| crystal | theory | remark | log10 of the forward rate constant in s⁻¹ at 200 °C | log10 of the forward rate constant in s⁻¹ at 300 °C | log10 of the forward rate constant in s⁻¹ at 400 °C | log10 of the reverse rate coefficient in s⁻¹ per surface site at 300 °C, for unit coverages of the reacting species |
|---|---|---|---|---|---|---|
| bond scission of adsorbed CHCHCO that gives CCHCO* and H* on nickel (111) | harmonic transition-state theory on r2SCAN+rVV10//rev-vdW-DF2 | the same calculation in rev-vdW-DF2 missed its lab check on barriers | 6.6 | 7.8 | 8.6 | 8.3 |